- FrTlInCl3 in Cmmm: PET-MAD-S 1.6 (machine-learned potential) (remark: doubtful: the cell and its end members may not have kept one structure) enthalpy of mixing ΔH_mix from the I4/mmm end members FrTl2Cl3 and FrIn2Cl3 1.087 meV atom⁻¹
- Fr2Tl3InCl6 in Amm2, #38: HSE06 (remark: doubtful: it includes the strain energy of another functional's geometry) enthalpy of mixing ΔH_mix from the I4/mmm end members FrTl2Cl3 and FrIn2Cl3 -0.965 meV atom⁻¹